Simulation summary

HISS predicts that nitrogen vacancy (V_N) in the vicinity of the Si4O5N2/Si(001) interface (a-Si4O5N2 side, 2.1 Å from interface 1, site with 3 Si nearest neighbors) (remark: one site in one model; shallow levels aren't counted; the defect moves or rebonds away from this site; includes a wider rearrangement of the stack) has a stable defect charge at E_F − E_V = 0, with E_V that of Si of 1 e and a charge state of lowest formation energy at the Si conduction band minimum of -1 e.
TASK gives an N vacancy with added 2 F near the interface of Si3N4 on Si(001) (0.1 Å into the Si from interface 1) (remark: one site in one model; shallow levels aren't counted) a stable defect charge at E_F − E_V = 0, with E_V that of Si of 1 e and a charge state of lowest formation energy at the Si conduction band minimum of 0.00 e.
TASK predicts that a Si-site vacancy near SiO2 on Si(001), model #3 (Si side of interface 2, 4.8 Å in, site bound to 4 Si) (remark: one site in one model; shallow levels aren't counted; a nearby site is lower; a lower state of another sort isn't counted; the defect moves or rebonds away from this site) has a stable defect charge at E_F − E_V = 0, with E_V that of Si of 0.00 e and a charge state of lowest formation energy at the Si conduction band minimum of -1 e.
TASK gives interstitial H near the interfaces of the HfO2/SiO2/Si(001) structure (amorphous SiO2 side, 1.6 Å from Si/SiO2 interface 1 at the upper Si(001) face, +1 charge state bonded to 1 Si, -1 state to 1 Si) (remark: one site in one model; shallow levels aren't counted; probably a metastable form) a stable defect charge at E_F − E_V = 0, with E_V that of Si of 1 e and a charge state of lowest formation energy at the Si conduction band minimum of -1 e.